Computed values

According to DFT (r2SCAN), Cs4Sr3F10 (space group I4/mmm, no. 139) has a closest Sr–F contact distance of 2.38 Å and a closest Cs–F contact distance of 2.86 Å.
At the DFT (r2SCAN) level, Mg2Fe3P (space group R-3m, no. 166) shows a closest Fe–P contact distance of 2.37 Å and a closest Mg–Fe contact distance of 2.77 Å.